Simulation summary

[LAK on r2SCAN geometries] InGaZnO₄ (amorphous, low density, 5.53 g/cm³), O atom (of a hydroxyl; neighbours Ga at 2.05 Å (which has 4 O), In at 2.30 Å (6 O), In at 2.39 Å (5 O); H at 0.987 Å; 0.99 Å from the defect) at an O vacancy holding two H (charge +2; as one H on metal and a hydroxyl; the missing O was bonded to 2 In, 1 Ga and 1 Zn; nearest metals Ga at 1.7 Å, Zn at 2.0 Å, In at 2.6 Å, In at 2.9 Å and Ga at 3.1 Å) (remark: such values missed their lab check; a learned potential made the glass): nuclear quadrupole coupling constant C_Q of ¹⁷O = -5.72 MHz, EFG asymmetry parameter η = 0.25